Formula; Case; Method; Remark; Result
SiO2(101) (α-cristobalite) with 4.9 single silanols/nm², post-modified with 0.6 HCl/nm²; recoil ejection of H2O from the surface, one trajectory at 0 K in a 1.63 nm² cell, H2O (no covalent bonds to the surface, O 0.34 Å under the highest atom) recoiling as a whole along the outward normal with 0.7042 eV; r²SCAN molecular dynamics; may be off, as the trajectory didn't conserve energy well; "potential energy change at 19.3 fs 0.10 eV; potential energy change at 40.3 fs 0.27 eV; potential energy change at 65.8 fs 0.42 eV; potential energy change at 95.8 fs 0.51 eV"
p(2×2)-reconstructed clean Si(100) with buckled dimers; one impact of a neutral 25 eV Br atom, incidence: normal, aim offset: 0.1 Å from the highest Si, impact parameters: 0.10 Å (Si, top) and 1.82 Å (Si, 1.4 Å below top), slab: 0 K, depth origin: highest host atom (negative = above); r²SCAN molecular dynamics; one trajectory, not a mean; "potential energy change at 1.1 fs -0.60 eV; potential energy change at 9.1 fs -1.08 eV; potential energy change at 17 fs -2.15 eV; potential energy change at 24.7 fs -2.73 eV; potential energy change at 33 fs 4.34 eV; potential energy change at 48 fs 0.08 eV"